When mercury incorporated on the tin sublattice in rutile SnO2 (charge +1, spin 1/2, about C2h symmetry, nucleus: Sn with 6 O at 2.03 to 2.09 Å, 2.03 Å from the atom with the most spin, mean of 2 alike) is calculated with DD-PBE0 on HSE06 geometries (remark: the isotropic part lacks core polarization), the isotropic ¹¹⁹Sn hyperfine coupling a is 184 MHz and the axial ¹¹⁹Sn hyperfine coupling b (A∥ = a + 2b) is -2.10 MHz.